Calculated properties

[DFT (PBEsol)] BaYPd2Ga2 (P-3m1): formation energy per atom = -0.76 eV per atom
[r2SCAN+D3(BJ)] Ga2Se5 (C2/m): formation energy per atom = -0.46 eV per atom
[r2SCAN meta-GGA] monoclinic tin selenide (P21/m) (remark: doubtful: it includes the strain energy of another functional's geometry): formation energy per atom = -0.44 eV per atom; vs lab value: SnSe (Pnma): formation enthalpy -88.6 kJ/mol
[PET-OMat-S (machine-learned potential)] Sr5MgIn4 (P4/mmm) (remark: doubtful: it relaxed to a cell whose proportions differ from the given one's by over 8%): formation energy per atom = -0.37 eV per atom
[vdW-DF2] orthorhombic Ag3CuIn (Pnma) (remark: doubtful: it includes the strain energy of another functional's geometry): formation energy per atom = 0.17 eV per atom
[r2SCAN meta-GGA] hexagonal La3Rh2Ga3 (P-62m) (remark: doubtful: this method may have relaxed the cell to another structure than the given one): formation energy per atom = -0.71 eV per atom
[MACE-MPA-0 (machine-learned potential)] tetragonal LaCu2Zn4 (I4/mmm): formation energy per atom = -0.20 eV per atom
[PBEsol+D3(BJ)] triclinic ordered GaAlTe0.5Se2.5 (P1) (remark: doubtful: it includes the strain energy of another functional's geometry): formation energy per atom = -0.57 eV per atom
[HSE06 hybrid DFT] rhombohedral VZn3Ga3 (R-3m): formation energy per atom = -0.12 eV per atom
[vdW-DF] monoclinic MoBr2Cl2 (C2/m): formation energy per atom = -1.05 eV per atom
[r2SCAN meta-GGA] Rb2InBiBr5Cl (P1): formation energy per atom = -1.45 eV per atom
[HSE06 hybrid DFT] tetragonal La2AsTe (P4/mmm) (remark: doubtful: it includes the strain energy of another functional's geometry): formation energy per atom = -1.81 eV per atom
[PET-OMat-S (machine-learned potential)] orthorhombic ordered Cd0.2Zn0.8Se0.2Te0.8 (Imm2): formation energy per atom = -0.51 eV per atom
[DFT-LDA] hexagonal Sc4GaC2Sb (P-6m2) (remark: doubtful: it includes the strain energy of another functional's geometry): formation energy per atom = -0.70 eV per atom
[HSE06 hybrid DFT] tetragonal Sc4Ge2O (I4/mmm) (remark: doubtful: it includes the strain energy of another functional's geometry): formation energy per atom = -1.47 eV per atom
[DFT-LDA] Zr2TaSe6 (R-3) (remark: doubtful: it includes the strain energy of another functional's geometry): formation energy per atom = -1.14 eV per atom
[SOGGA] YNi4As2 (P42/mnm) (remark: doubtful: it includes the strain energy of another functional's geometry): formation energy per atom = -0.70 eV per atom
[DFT (PBEsol)] IrPdGe2 (Pmn21): formation energy per atom = -0.45 eV per atom
[MACE-MPA-0 (machine-learned potential)] monoclinic Co2AuAgSn4 (C2/m): formation energy per atom = -0.06 eV per atom
[DFT (PBEsol)] hexagonal HfV6Ge6 (P6/mmm): formation energy per atom = -0.50 eV per atom
[r2SCAN meta-GGA] monoclinic Sc3InGa4O12 (C2/m): formation energy per atom = -2.71 eV per atom
[DFT-LDA] BiGaSnTe (R3m), sheet, 1 layer (remark: doubtful: it includes the strain energy of another functional's geometry): formation energy per atom = 0.00 eV per atom
[rVV10] monoclinic Hf3PtSe8 (C2/m), sheet, 1 ML: formation energy per atom = -0.91 eV per atom
[MACE-MPA-0 (machine-learned potential)] Sc3Ru2Co (P4/mmm): formation energy per atom = -0.49 eV per atom
[optB86b-vdW] HfSTe (P3m1) (remark: doubtful: it includes the strain energy of another functional's geometry): formation energy per atom = -1.27 eV per atom
[r2SCAN meta-GGA] monoclinic ordered Cs0.4Na0.2Li0.4Br (C2/m): formation energy per atom = -1.99 eV per atom
[HSE06 hybrid DFT] tetragonal TaW2Mo2Si10 (I4/mmm): formation energy per atom = -0.45 eV per atom
[HSE06 hybrid DFT] tetragonal NbRh2Al3 (P4/mmm) (remark: doubtful: it includes the strain energy of another functional's geometry): formation energy per atom = -1.03 eV per atom
[r2SCAN meta-GGA] cubic CoCuAl2 (Fm-3m): formation energy per atom = -0.33 eV per atom
[r2SCAN+rVV10] monoclinic Ru4NiAl4Ge (Cm) (remark: doubtful: it includes the strain energy of another functional's geometry): formation energy per atom = -0.68 eV per atom
[PET-OMat-S (machine-learned potential)] orthorhombic Hf3GaC (Cmcm): formation energy per atom = -0.71 eV per atom
[HSE06 hybrid DFT] hexagonal Ni7Cu2 (P-62m) (remark: doubtful: it includes the strain energy of another functional's geometry): formation energy per atom = 0.03 eV per atom